Computed values

With B3LYP-D4/C-PCM with 12 explicit outer waters, we obtain for aqueous [CeCl2(H2O)6]²⁺ (square antiprismatic, singlet) a mean distance from cerium to the coordinated chlorine atoms of 2.654 Å, a mean cerium–oxygen distance for inner-sphere water ligands of 2.455 Å, a hydrogen-bond number NHB (donor: solute, acceptor: outer waters) of 11 and a nHB accepted from outer-shell waters of 2.